According to r2SCAN+rVV10, Pd15GdPSe31 in P1, triclinic has a ΔE_f of -0.37 eV per atom. At the r2SCAN+rVV10 level, lithium tetrafluoroaurate in Cmc21, orthorhombic shows a ΔE_f of -1.88 eV per atom. At the r2SCAN meta-GGA level, Nb2CP in P63/mmc shows a ΔE_f of -0.89 eV per atom. At the revTPSS level, Ta7B2C6 in P-3m1, trigonal shows a ΔE_f of -0.71 eV per atom. In experiments on CrN (Fm-3m), the formation enthalpy is -29.8 kcal/mol (298 K). At the r2SCAN+rVV10 level, rock salt chromium nitride shows a ΔE_f of -0.93 eV per atom. According to r2SCAN meta-GGA, hafnium titanium mercury carbide (HfTi2Hg2C2) in R-3m, rhombohedral has a ΔE_f of -0.72 eV per atom. According to r2SCAN meta-GGA, thallium niobium oxide (TlNbO4) in P21212, orthorhombic has a ΔE_f of -1.96 eV per atom. According to r2SCAN meta-GGA, indium protactinium oxide (InPaO3) in Pm-3m, cubic has a ΔE_f of -2.84 eV per atom. According to r2SCAN meta-GGA, TaTi5C2N4 in Cmmm, orthorhombic has a ΔE_f of -1.58 eV per atom. At the r2SCAN+rVV10 level, potassium lead molybdenum sulfide (KPb14MoS16) in I4/mmm, tetragonal shows a ΔE_f of -0.70 eV per atom. According to r2SCAN+rVV10, mercury molybdenum telluride (HgMo2Te4) in P-3m1, trigonal has a ΔE_f of -0.24 eV per atom. According to r2SCAN+rVV10, AlNbCl8 in P41 has a ΔE_f of -1.66 eV per atom. According to r2SCAN meta-GGA, Cs2Zr7Ta2C6Bi4 in R-3 has a ΔE_f of -0.76 eV per atom. At the r2SCAN+U level, ZnMnAs2O7 in P21/c shows a ΔE_f of -1.66 eV per atom. According to r2SCAN meta-GGA, copper zinc silicon selenide in P-42m, tetragonal has a ΔE_f of -0.47 eV per atom. At the r2SCAN meta-GGA level, ruthenium aluminum silicide (Ru3Al2Si2) in I4/mmm, tetragonal shows a ΔE_f of -0.75 eV per atom. At the r2SCAN meta-GGA level, LiRuO3 in C2/c shows a ΔE_f of -1.46 eV per atom. At the r2SCAN meta-GGA level, intermetallic FePt4Cd in P4/mmm, tetragonal shows a ΔE_f of -0.27 eV per atom. At the r2SCAN+U level, Co8IO31S7F in Cm, monoclinic shows a ΔE_f of -1.46 eV per atom. At the r2SCAN meta-GGA level, tungsten technetium carbide (W3TcC4) in P-6m2, hexagonal shows a ΔE_f of -0.12 eV per atom. At the r2SCAN meta-GGA level, barium indium oxide (BaIn4O7) in C2/c, monoclinic shows a ΔE_f of -1.87 eV per atom. According to r2SCAN meta-GGA, Ag4SiO4 in P42/n has a ΔE_f of -1.12 eV per atom. According to r2SCAN meta-GGA, Ga5Y17EuSiO36 in Cm, monoclinic has a ΔE_f of -3.45 eV per atom. At the r2SCAN+rVV10 level, CsSe4S5 in P-1, triclinic shows a ΔE_f of -0.23 eV per atom. At the r2SCAN meta-GGA level, erbium tungsten nitride (Er4WN4) in P4/nmm, tetragonal shows a ΔE_f of -1.80 eV per atom. At the r2SCAN meta-GGA level, hafnium silicide (Hf18Si19) in Pmma, orthorhombic shows a ΔE_f of -0.80 eV per atom. According to r2SCAN meta-GGA, magnesium tungsten nitride (Mg5W2N7) in P-1, triclinic (spin polarisation off) has a ΔE_f of -0.96 eV per atom. At the HSE06 hybrid DFT level, Ga3BN4 in Cm, monoclinic shows a ΔE_f of -0.47 eV per atom. At the HSE06 hybrid DFT level, barium platinum oxide (Ba2PtO3) in Immm, orthorhombic shows a ΔE_f of -2.04 eV per atom. At the r2SCAN+rVV10 level, Ru9Zn6GeSb8 in Fm-3m shows a ΔE_f of -0.25 eV per atom. At the r2SCAN+rVV10 level, gadolinium indium selenide (GdIn7Se20) in P1, triclinic shows a ΔE_f of -0.55 eV per atom. According to r2SCAN meta-GGA, BeAl35C26As in Cm has a ΔE_f of -0.21 eV per atom.